Computed values

Calculations on the (112̄0) face of ordered Si₀.₅Ge₀.₂₅Sn₀.₂₅ (R3m, no. 160) (4.1 Å thick hydrogen-passivated film) with PBE yield an electron affinity of 2.99 eV.
With PBEsol, we obtain for ordered In₀.₅Ga₀.₅Te (R3̄m, no. 166) (remark: doubtful) a density of states within about 0.4 eV of the Fermi energy of 0.374 states/eV per atom.
Calculations on the (112̄0) face of Pb₂CGe (R3m, no. 160) (4.9 Å thick film) with LDA yield a calculated E_gap of 0.00 eV.
With PBEsol, we obtain for the (001) surface of Sc2InN3 (Immm) (9.6 Å film) an ionisation energy of 3.79 eV.